Simulation summary

At the MACE-MPA-0 (machine-learned potential) level, BaPt2Al2 (space group P4/nmm, No. 129) shows a lowest zone-centre optic mode frequency (negative when imaginary) of 46.47 cm-1.